DFT results

compound; space group; system; theory; remark; result
a-In-Ga-O (In:Ga = 1:1) containing an H_i defect; -; -; HISS; "a learned potential made the glass; not checked against measurements"; std. dev. among sites of the +1/-1 transition energy level (only hydride sites kept for q = -1) 0.18 eV
gaseous NbO(OMe)⁺; -; doublet, cation of: methoxooxoniobium; ωB97X-D3(BJ); -; "ZPE correction 1.228 eV; lowest harmonic vibrational wavenumber 91 cm⁻¹; highest harmonic vibrational frequency 3193 cm⁻¹"
cubic RuTi; Pm-3m; Al(Ru); optB86b-vdW on r2SCAN geometries; not checked against measurements; Al impurity formation energy, referenced to bulk Al and bulk Ru 0.98 eV
gaseous Mo(allyl); -; name: (allyl)molybdenum; ωB97M-V//ωB97X-D3(BJ); -; "Mo 4d character of the orbital vacated on vertical ionization 60 %; C 2p character of the orbital vacated on vertical ionization 29 %; Mo 5s character of the orbital vacated on vertical ionization 5 %; H 1s character of the orbital vacated on vertical ionization 5 %; hole-orbital RMS radius (vertical ionisation) 1.6 Å"
interstitial-type H defect near the boundary of non-crystalline HfO2 on non-crystalline SiO2; -; 0.5 Å into the amorphous SiO2 from interface 2, bonded to 1 O at charge +1, bonded to 1 Si at charge -1; HISS; "one site in one model; shallow levels aren't counted"; "lowest-formation-energy charge state with the Fermi level at the valence band edge of amorphous HfO2 1 e; charge state of lowest formation energy at the conduction band minimum of amorphous HfO2 -1 e"
gaseous RuI2(CO); -; name: carbonyldiiodoruthenium; ωB97M-V//ωB97X-D3(BJ); -; spin degeneracy of the electronic ground state 3
interstitial carbon close to the interface of SiO2 with the (11-20) face of 4H-SiC; -; 4.7 Å into the amorphous SiO2 from interface 1, bonded to 2 O + 1 Si at charge +2, bonded to 1 O + 2 Si at charge -2; HSE; "one site in one model; the defect moves or rebonds away from this site; this method missed its lab check"; isotropic C-13 hyperfine coupling of the atom with the most spin at charge state +1 186.9 MHz
melt-quenched amorphous InGaZnO4 (quench rate 3 K/ps); -; "Zn atom (bonded to 4 O; 3.51 Å from the defect) at an O vacancy (charge +2; the missing O was bonded to 1 In and 2 Ga; nearest metals Ga at 2.4 Å, Zn at 2.7 Å, Ga at 2.7 Å, In at 2.8 Å and Zn at 2.8 Å)"; r²SCAN; "not checked against measurements; a learned potential made the glass; without the cell's charged background, about 0.2 eV higher per unit of positive charge; with the core hole its sign may differ"; "initial-state Zn 1s core-level shift (CLS) from the mean Zn binding energy in the defect-free film 0.30 eV; change in the atom's initial-state Zn 1s binding energy on introducing the defect 0.09 eV"